1. CuIn2AsSe2(103) surface [I-4m2, no. 119], top layer Se, then As, Se and CuIn2 and, on the other side, top layer CuIn2, then Se: r2SCAN+rVV10 mean surface excess energy per unit area 0.83 J/m2, average of the principal surface stresses (mean of both faces, tension positive) 0.8 N/m
2. CdZnSi2P4 [I-4], Nd on Cd's site: r2SCAN with HSE06 band edges zero-phonon line (ZPL) for hole capture at q = 0 1.85 eV, d$_{FC}$ (hole capture, initial charge state 0) 0.22 eV, average phonon energy for hole capture in charge state 0 19 meV, classical barrier for nonradiative hole capture in charge state 0 2.98 eV, PL band maximum ħω_max for radiative capture of a VBM hole in charge state 0 1.63 eV, emission bandwidth at 300 K for hole capture by a center of charge 0 0.26 eV